[DFT-PBEsol] rhombohedral lanthanum aluminate [R-3c] (remark: doubtful: the cell is unstable against strain in DFT): modulus of elasticity (Hill average) = 216.0 GPa, Poisson's ratio (Voigt–Reuss–Hill average) = 0.319, longitudinal acoustic velocity (polycrystalline average) = 6.839 km/s, transverse sound velocity v_t of the polycrystalline aggregate = 3.527 km/s, Debye temperature from elastic wave velocities = 532.1 K
[hybrid DFT (HSE06)] CdGaAlSe3Te [P1] (remark: doubtful: the result may have an error that comes from the set-up or the analysis): modulus of elasticity (Hill average) = 50.78 GPa